Calculated properties

Sc2CuGa3 (space group P3m1), (11-20) surface, 4.2 Å film; HSE06 (remark: doubtful: it includes the strain energy of another functional's geometry); specific surface energy 1.46 J/m^2
PdAgZnIn(110) (space group F4̄3m), 6.8 Å thick film; GAM; specific surface energy 0.80 J/m^2
SrIrBN(100) (space group P4/nmm), 13.1 Å thick film; HSE06 (remark: doubtful: it includes the strain energy of another functional's geometry); specific surface energy 1.51 J/m^2
ordered Ag₂Te₀.₅Se₂.₅(110) (space group I4/m), 18.5 Å thick film; PET-OMat-S (machine-learned potential); specific surface energy 0.29 J/m^2
Sr2FeTaO6 (space group P21/c), (010) surface, 8.4 Å film; r²SCAN (remark: not the ground state); specific surface energy 1.33 J/m^2
SbTeSe(100) (space group C2/m), 6.3 Å thick film; PBEsol; specific surface energy 0.17 J/m^2
UHg2 (space group P6/mmm), (10-10) surface, 4.4 Å film; SevenNet-l3i5 (machine-learned potential); specific surface energy 0.83 J/m^2
Au₈Ag(110) (space group I4/mmm), 12.2 Å thick film; r2SCAN+SOC (remark: doubtful: it includes the strain energy of another functional's geometry); specific surface energy 1.09 J/m^2
Rb2ZrCl2I4 (space group C2/m), (001) surface, 19.2 Å film; r2SCAN+rVV10; specific surface energy 0.15 J/m^2
RbInP (space group C2/m), (010) surface, 10.4 Å film; HSE06; specific surface energy 0.45 J/m^2
Ge3O4 (space group Pbam), (010) surface, 20.9 Å film; PBEsol; specific surface energy 0.37 J/m^2
Ag₃Cu₂(101) (space group P4/nmm), 11.2 Å thick film; EAM (force field); specific surface energy 1.24 J/m^2
Ba₆Mg₂In(010) (space group Fmmm), 14.9 Å thick film; PET-MAD-S 1.6 (machine-learned potential); specific surface energy 0.23 J/m^2
NiAl₁₂(001) (space group Im3̄), 11.2 Å thick film; LDA (remark: doubtful: it includes the strain energy of another functional's geometry); specific surface energy 1.09 J/m^2
M-type gadolinium tantalate(010), 16.5 Å thick film; PBEsol; specific surface energy 1.41 J/m^2
LaNi2GeSb (space group P4/nmm), (110) surface, 8.6 Å film; PBEsol; specific surface energy 1.28 J/m^2